DFT results

AlOF in P2₁/c; hybrid DFT (HSE06); calculated bandgap: 7.2 eV
NiPt(NH₃)₄(C₂O₄)₂·4H₂O in I222; r2SCAN+U+rVV10; mean Bader effective charge QB of N: -1.12 e; mean Bader effective charge QB of H: 0.53 e; mean Bader effective charge QB of Ni: 1.40 e; mean Bader effective charge QB of Pt: 0.71 e; mean Bader effective charge QB of C: 1.74 e; mean Bader effective charge QB of O: -1.27 e
Sc₃Co₂RuSn₃ in P6̄2m; DFT (r2SCAN); mean Bader effective charge QB of Sc: 1.50 e; mean Bader effective charge QB of Co: -1.03 e; mean Bader effective charge QB of Ru: -1.09 e; mean Bader effective charge QB of Sn: -0.45 e
C₁₀H₈N₂O₄ in P2₁; r2SCAN+rVV10; nearest-neighbour bond length d(C–H): 1.08 Å; nearest-neighbour bond length d(C–O): 1.21 Å; nearest-neighbour bond length d(O–N): 1.23 Å; dNN(C–C): 1.39 Å; nearest-neighbour bond length d(C–N): 1.40 Å
Ca₂Ir₄GaGe₃ in P4̄m2; DFT (r2SCAN); elastic constant C11: 203 GPa; elastic constant C12: 107 GPa; elastic constant C13: 125 GPa; elastic constant C33: 208 GPa; elastic constant C44: 43.0 GPa; elastic constant C66: 63.0 GPa
Bi₃O₂S₃ in I4/mmm; hybrid DFT (HSE06); calculated bandgap: 0.8 eV
LiIn₂S₃Br in R3̄m; DFT (r2SCAN); effective mass of electrons: 0.45 m₀
Rh₃Zn in Cmmm; DFT (r2SCAN); EFG tensor eigenvalue Vzz for Zn: 3.02 ×10²¹ V/m²; (Vxx − Vyy)/Vzz at the Zn site: 0.08; absolute value of the nuclear quadrupole coupling constant of zinc: 8.90 MHz; position of the highest-frequency peak in the zinc NQR spectrum: 2.67 MHz
D023 TiAl₃ in I4/mmm; DFT (r2SCAN); Ti 3d orbital occupancy per atom: 3.2; occupied Ti 3d band center relative to the Fermi level: -1.84 eV; Al 3p orbital occupancy per atom: 2.2; occupied Al 3p band center relative to the Fermi level: -3.95 eV
Sr2CuZn6Al in R-3m; DFT (r2SCAN); EFG tensor eigenvalue Vzz for Sr: -4.27 ×10²¹ V/m²; (Vxx − Vyy)/Vzz at the Sr site: 0.00; absolute value of the nuclear quadrupole coupling constant of strontium: 31.5 MHz; position of the highest-frequency peak in the strontium NQR spectrum: 5.25 MHz; EFG tensor eigenvalue Vzz for Cu: 2.38 ×10²¹ V/m²; (Vxx − Vyy)/Vzz at the Cu site: 0.00
SnO₂ in I4/m; r2SCAN shifted to the HSE06 gap; ordinary refractive index at 589 nm: 1.80; real part of the refractive index for E ∥ c at 589 nm: 1.88; vs experiment: SnO2 (cassiterite, P42/mnm): refractive index 2.006 (single crystal, at 589 nm, in the basal plane, natural mineral); SnO2 (tetragonal, P42/mnm): refractive index 2.088 (at 589 nm, along c)
CH₃LaO₇S in P4₃; r2SCAN+rVV10; compression modulus: 47 GPa
ScInS2 in R3m; r2SCAN shifted to the HSE06 gap; calculated offset of the absorption onset above the band gap: 1.34 eV; absorption threshold for vertical transitions at α = 10 μm⁻¹: 2.28 eV; coefficient of direct absorption for 589 nm light: 0.00 per μm; ideal solar cell efficiency η (thickness L = 0.5 μm, direct absorption): 5.2 %
BaPd₃Al₂ in P6/mmm; DFT (r2SCAN); interband contribution to ε2 at 3 eV: 5.5; interband contribution to ε2 at 5 eV: 5.9
LaSeS in P2₁/c; DFT (r2SCAN); elastic constant C11: 146 GPa; elastic constant C12: 45.4 GPa; elastic constant C13: 37.2 GPa; elastic constant C22: 111 GPa; elastic constant C23: 46.0 GPa; elastic constant C33: 121 GPa
EuAsO₂Br in P2₁/m; DFT (r2SCAN); E_f: -2.0 eV atom⁻¹